Simulation summary

crystal, space group, theory, calculated band gap Eg [eV]
BaZn₄GeSi₂, No. 123, HISS+SOC, 0.00